Computed values

compound & case & method & remark & result \\
\hline
an O vacancy in amorphous In-Zn oxide (In:Zn = 1:5) & Fermi level at the conduction band minimum, against ½O2 & HSE06 (relaxed in HSE06) & a learned potential made the glass; not checked against measurements; some of its traps are shallow in r2SCAN, and may ionise in a larger cell & formation energy spread (1σ) over sites at charge 0 0.21 eV \\
glassy Ga$_2$O$_3$ & Ga atom (neighbours O at 1.80, 1.82, 1.85 and 1.92 Å; nearest metal Ga at 2.93 Å; 2.25 Å from the defect) at an O vacancy holding one H (charge 0; as H on metal; the missing O was bonded to 3 Ga; nearest metals Ga at 1.1 Å, Ga at 1.8 Å, Ga at 3.0 Å, Ga at 3.5 Å and Ga at 3.7 Å) & LAK on r²SCAN geometries & a learned potential made the glass; this form is never the stable one in HSE06 & spin-up minus spin-down s-electron count in the atomic PAW sphere -0.001 electrons; p-projected spin density integrated over the atomic PAW sphere -0.001 electrons; d spin density integrated over the atom's PAW sphere 0.002 electrons \\
SiOCH, modeled as methylated amorphous SiO$_2$ with 2.8 Si-CH$_3$ and 1.4 OH per nm² & reaction O-H* + Si2H6 → O-SiH3* + SiH4, supercell area 1.45 nm², p$_{gas}$ = 10 Pa & transition-state theory on optB88-vdW//r²SCAN+rVV10 & r2SCAN+rVV10 missed its lab check on sticking probabilities; one patch of a glass that a learned potential made; the slab may have a lower form; with estimated vibrations & lg(k/s⁻¹) for the reaction starting from the adsorbed state, 250 °C -5.9 \\
4H-carborundum & lithium interstitial defect (Li$_{i}$), 4H polytype, +1 charge state, defect concentration 1×10²⁰ cm⁻³, free-carrier scattering neglected, directionally averaged & PBEsol (partly with r²SCAN force constants) + T-matrix and Boltzmann transport & the same calculation in r2SCAN missed its lab check on dopants that give free carriers; the defect's scattering is probably a little low & κ$_{lat}$ at 300 K with boundary scattering (L = 20 nm) 27.9 W/m-K; κ$_{lat}$ at 300 K with boundary scattering (L = 100 nm) 72.5 W/m-K; κ$_{lat}$ at 300 K with boundary scattering (L = 1000 nm) 176 W/m-K \\
addition VOCl$_3$(g) + H$_2$O(g) → V(OH)$_2$Cl$_3$(g) & - & r²SCAN-D4//ωB97X-D3(BJ) & not checked against measurements & 298 K activation enthalpy for the singlet channel measured from the separated-reactant asymptote 103.1 kJ mol⁻¹ \\
reaction Rh(CH$_2$CHCH$_2$)$_3$(g) + Si$_2$H$_6$(g) → Rh(CH$_2$CHCH$_2$)$_2$(SiH$_3$)(g) + SiH$_3$CH$_2$CHCH$_2$(g) & - & ωB97M-V//ωB97X-D3(BJ) & - & Eckart tunneling correction factor for the highest transition state at 100 °C 1; Eckart tunneling correction factor for the highest transition state at 200 °C 1; Eckart tunneling correction factor for the highest transition state at 300 °C 1; Eckart tunneling correction factor for the highest transition state at 400 °C 1 \\
Mn + Bi system (two neutral atoms in free space) & pair energy minus the sum of the isolated-atom energies, lowest state found & scalar-relativistic MP2 & not checked against measurements & energy relative to the separated atoms at R = 0.45 Å 3640.9 eV; energy relative to the separated atoms at R = 0.5 Å 2645.1 eV; energy relative to the separated atoms at R = 0.6 Å 1435.5 eV; energy relative to the separated atoms at R = 0.7 Å 811.3 eV; energy relative to the separated atoms at R = 0.8 Å 485.4 eV; energy relative to the separated atoms at R = 0.9 Å 304.9 eV \\
fifth transition state in the aqueous cleavage of the Si-O bond of SiF3-OSi(OH)3 (a cluster model of SiO2) by HF with H3PO4 & 3 further explicit waters, etchant at 1 mol/L, its parts already together, associative path; at this point: Si-O breaks & B3LYP-D4/C-PCM & - & r(Si–O_leaving) 2.500 Å; modulus of the imaginary frequency ω$_i$ 38 1/cm \\